With rev-vdW-DF2, we obtain for an adlayer of CO on Al/Cu-terminated θ-CuAl2(101) (in-plane cell area 1.41 nm²) (remark: the surface itself rearranges) a work function for an areal density of 8.5 adsorbates per nm² of 4.83 eV, a mean Bader partial charge summed over each adsorbate, at 8.5 adsorbates per square nanometer of -1.47 e, a work function for an areal density of 10.7 adsorbates per nm² of 4.83 eV, a mean Bader partial charge summed over each adsorbate, at 10.7 adsorbates per square nanometer of -1.23 e, a work function for an areal density of 12.8 adsorbates per nm² of 4.78 eV and a mean Bader partial charge summed over each adsorbate, at 12.8 adsorbates per square nanometer of -1.08 e. With LAK on r²SCAN geometries, we obtain for an O atom (bonded to 2 In and 2 Zn; 3.33 Å from the defect) at interstitial H (charge +1; as a hydroxyl; nearest metals Zn at 2.4 Å, In at 2.6 Å, In at 2.8 Å, In at 2.8 Å and In at 3.4 Å) in amorphous InZnO_x (In/Zn = 2/1) (remark: such values missed their lab check; a learned potential made the glass; includes a lasting rearrangement of the glass) an oxygen-17 quadrupolar coupling C_Q of 1.93 MHz. With r²SCAN on HSE06 geometries, we obtain for Ge on Al's site next to N on O's site in alpha-Al2O3 (R-3c) (charge +1, spin 1/2, about C1 symmetry, nucleus: Al with 5 O at 1.82 to 2.01 Å and 1 N at 2.10 Å, 2.1 Å from the atom with the most spin) a ²⁷Al quadrupolar coupling constant of 3.28 MHz and an atomic spin population (Voronoi partitioning) of 0.012 electrons. Calculations on a technetium-for-titanium substitution in rutile TiO2 (P42/mnm, no. 136) (total magnetization (μB): 2 for q = -1, 3 for q = -2) with HISS (remark: a lower electronic state was found; other motions may carry the capture; depends on the cell's size; the host also self-traps holes; from an extrapolated curve; such barriers missed their lab check, and real ones can be far lower) yield an E_b (Marcus), hole capture, q = -2 of 1.22 eV. With HSE06-D3(BJ)//r²SCAN+rVV10, we obtain for the reaction H2(g) + C2H5* → H* + C2H6(g) (exchange with a surface group; the molecule's H atom bonds to the surface group's C atom, and the rest of the molecule stays on the surface) at a surface In atom on otherwise clean InN(10-10) (a neighbouring N bears H, 1.61 nm² cell) (remark: not checked against measurements) an activation energy from the adsorbed state of 1.16 eV, a transition-state energy relative to the separated reactants of 0.98 eV, a ΔE‡_rev (adsorbed products) of 1.21 eV and a ΔE‡_overall, largest rise from any state to a subsequent one, desorption step included of 1.16 eV. With r²SCAN+rVV10, we obtain for the reaction Ta-O + H2S → Ta-SH + H-O of one molecule with one Ta-O bond in a-Ta2O5 (mean value for 3 representative bonds) (remark: this method missed its lab check on reaction energies; a learned potential made the glass; the search is unsure in glasses with a metal; many such bonds gave no path; at some sites the attacked bond doesn't fully break) a ΔE_rxn (vs. free molecule + empty glass, negative = favourable) of 1.27 eV. With r²SCAN+rVV10, we obtain for the band of the bend of OH bonded to Si (mixed with the Si-O stretch of OH bonded to Si; motion of the slab's own bonds; the 3rd highest in wavenumber of 3 such; 3 modes per cell) at the reacting site after the step O-H* + RuCpEt(CO)2 → O-Ru(C5H5)(CO)2* + C2H6 on hydroxylated (101) face of α-cristobalite SiO2 with 4.9 OH nm⁻² present as single silanols (in-plane cell area of 1.6 nm²) (remark: such values missed their lab check in r2SCAN+rVV10; the product may have lower forms) a minimum harmonic wavenumber among the band's modes of 869 cm⁻¹ and an upper end of the band's harmonic frequency range of 901 cm⁻¹. With r²SCAN+rVV10, we obtain for a wurtzite-structured Al0.86Sc0.14N(0001) thin film with nitrogen-terminated MoN(0001) top and bottom electrodes shorted together (t = 8 cation layers, ordered zigzag chains of minority cations, MoN (NiAs type) strained to film, monodomain, abrupt interfaces) (remark: not checked against measurements; an electrode reconstructed) a P_⊥ (E = 0, mid-film structure, vs. layered hexagonal) of 125.7 μC cm⁻² and a strain normal to the interface at the film's mid-thickness, taking bulk with the same in-plane lattice as zero of 0.2 %. Calculations on the etch step (*Si)2SiI2 + I(g) → (*Si)SiI3 + *Si• (I• breaking the Si-Si back bond; once the site has reacted with 1 HI) on H-terminated Si(100)-(2×1), one H per dimer atom (surface area of 1.18 nm² per cell) with HSE06-D3(BJ)//r²SCAN+rVV10 (remark: not checked against measurements; its electronic state is in doubt; without the halogen atom's spin-orbit coupling) yield a product energy with respect to the separated reactants of -0.80 eV. With r²SCAN ΔSCF on r²SCAN+rVV10 geometries, we obtain for a Si atom (in SiH3; bonded to 3 H, and to Ge of the surface) of reacted Si2H6 (split into ClH3Si (with Cl from the slab, with no bond to the surface) and SiH3 (on Ge)) on Si0.5Ge0.5(100)-(2×1) slab whose dimer atoms each carry one Cl (0.82 nm⁻² coverage) (remark: its lab check passed, but had no case like this; one random arrangement of the alloy; other products may be lower) a binding energy E_b of the silicon 2p3/2 level with respect to the vacuum level of the surface without adsorbates (calibrated to one measured line) of 105.53 eV, a Si 2p3/2 core-level shift with respect to the substrate line of 0.22 eV, an initial-state contribution to the Si 2p3/2 core-level shift relative to the substrate peak of -0.86 eV and a final-state contribution to the Si 2p3/2 core-level shift relative to the substrate peak of 1.08 eV. Calculations on 6-layer WS2 with stacking order AbA-CaC-AbA-BcB-CaC-AbA (stacking written from the bottom layer up, anion sites capitalized) with DFT (LDA) (remark: not checked against measurements) yield a valence band edge E_v relative to the vacuum above the top surface of -5.395 eV and a CBM energy referenced to the top-surface vacuum level of -4.558 eV. With DFT (r2SCAN), we obtain for Pca2₁ Hf0.5Zr0.5O2 ((101)-oriented film at -3% epitaxial strain, biaxial, one Hf16Zr16O64 special quasirandom structure, uniform switching through the Pbcm phase, oxygen ions passing through the cation planes) (remark: the same calculation in r2SCAN+rVV10 missed its lab check; real films switch at far lower fields) a theoretical intrinsic coercivity from the steepest slope of the polarization-reversal path, forward of 13.7 MV/cm and an intrinsic coercive field from the maximum slope of the switching path, backward of 13.8 MV/cm.